DFT results

| crystal | space group | case | theory | remark | result |
|---|---|---|---|---|---|
| Cu3AsTe4 | No. 121 | - | HSE06 | - | electronic density of states near the Fermi level (within about 0.4 eV) 0.212 states/eV per atom |
| Ca2Ni12P7 | P-6 | Mg substituting for Ca (15-fold site), 1 in 4 | HSE03 | - | electronic density of states near the Fermi level (within about 0.4 eV) 0.413 states/eV per atom |
| LuCu6O8 | No. 225 | copper-site silver (AgCu), Ag doping level: 16.7% | r2SCAN | - | electronic density of states near the Fermi level (within about 0.4 eV) 0.435 states/eV per atom |
| La2NiCuGe4 | C2 | Ga substituting for Ge (site 2 of 4), 1 in 16 | HSE06 | - | electronic density of states near the Fermi level (within about 0.4 eV) 0.273 states/eV per atom |
| Ag2ZnIn | No. 139 | silver-site copper (CuAg), 1 out of 16 | PBEsol | - | electronic density of states near the Fermi level (within about 0.4 eV) 0.278 states/eV per atom |
| hcp Ni | - | substitutional iridium impurity (IrNi), 1 out of 36 | r2SCAN | - | electronic density of states near the Fermi level (within about 0.4 eV) 1.371 states/eV per atom; spin polarization ratio near the Fermi energy -76.53 %; maximum site-projected spin moment 0.815 μ_B |
| Zr8C5N3 | No. 166 | nitrogen-site boron (BN), 1 out of 6 | r2SCAN | - | electronic density of states near the Fermi level (within about 0.4 eV) 0.189 states/eV per atom |
| TiAu4 | I4/m | - | mBEEF | - | electronic density of states near the Fermi level (within about 0.4 eV) 0.696 states/eV per atom |
| IrNi3Ge2 | No. 26 | germanium-site silicon (SiGe) (next to 4 Ir and 5 Ni), 1 out of 8 | PBEsol | - | electronic density of states near the Fermi level (within about 0.4 eV) 0.414 states/eV per atom |
| Zr3Ti3Ta2N2 | No. 69 | - | PBEsol | - | electronic density of states near the Fermi level (within about 0.4 eV) 0.804 states/eV per atom; arithmetic mean of the Voigt and Reuss shear moduli 87.49 GPa; VRH Young's modulus 225.3 GPa; ω_max(Γ) of the simulation cell 614.8 cm^-1; VRH Poisson's ratio 0.287; longitudinal sound speed in the polycrystalline material 5.882 km s⁻¹ |
| Ba2Pt3AgSn4 | No. 115 | neutral platinum vacancy (VPt) (5-fold site), supercell of 30 atoms | r2SCAN | - | electronic density of states near the Fermi level (within about 0.4 eV) 0.497 states/eV per atom |
| VSn2TaSe8 | P2/m | - | LDA | - | electronic density of states near the Fermi level (within about 0.4 eV) 0.538 states/eV per atom; spin polarization ratio near the Fermi energy 31.05 %; maximum site-projected spin moment 0.864 μ_B |
| Ti3TaIn2 | P4/mmm | V substituting for Ta, 1 in 4 | PBEsol | - | electronic density of states near the Fermi level (within about 0.4 eV) 0.898 states/eV per atom |
| BaMg6Ga4 | No. 187 | neutral magnesium vacancy (VMg) (11-fold site), supercell of 33 atoms | r2SCAN | - | electronic density of states near the Fermi level (within about 0.4 eV) 0.318 states/eV per atom |
| Co2Cu2Al | No. 166 | - | vdW-DF2 | doubtful: a missing or small moment may come from starting with too little spin, or none | electronic density of states near the Fermi level (within about 0.4 eV) 0.927 states/eV per atom |
| V6MnIn | No. 200 | neutral vanadium vacancy (Vac_V), supercell of 32 atoms | r2SCAN+rVV10 | - | electronic density of states near the Fermi level (within about 0.4 eV) 1.027 states/eV per atom |